Computed values

amorphous Ga2O3 (a-Ga2O3), O atom (bonded to 3 Ga at 1.80 to 1.90 Å), defect-free quenched configuration #5 by r²SCAN with semicore states (remark: such values missed their lab check; a learned potential made the glass) -> ¹⁷O quadrupole coupling constant (C_Q) 4.11 MHz
amorphous InZnO_x (In/Zn = 1/2), O atom (bonded to 2 In and 2 Zn at 1.99 to 2.25 Å), defect-free quenched configuration #6 by r²SCAN with semicore states (remark: such values missed their lab check; a learned potential made the glass) -> ¹⁷O quadrupole coupling constant (C_Q) 2.18 MHz
amorphous GaZnO_x (Ga/Zn = 1/2), O atom (neighbours Zn at 1.81 Å (which has 3 O), Ga at 1.86 Å (4 O), Zn at 1.99 Å (4 O); 2.44 Å from the defect) at an O vacancy (charge +2; the missing O was bonded to 1 Ga and 3 Zn; nearest metals Ga at 2.1 Å, Zn at 2.4 Å, Zn at 2.4 Å, Zn at 2.6 Å and Zn at 3.3 Å) by LAK on r²SCAN geometries (remark: such values missed their lab check; a learned potential made the glass; includes a lasting rearrangement of the glass) -> ¹⁷O quadrupole coupling constant (C_Q) 4.30 MHz, quadrupole asymmetry parameter η 0.50
amorphous InZnO_x (In/Zn = 5/1), O atom (bonded to 3 In at 2.05 to 2.18 Å), defect-free quenched configuration #4 by r²SCAN with semicore states (remark: such values missed their lab check; a learned potential made the glass) -> ¹⁷O quadrupole coupling constant (C_Q) 5.85 MHz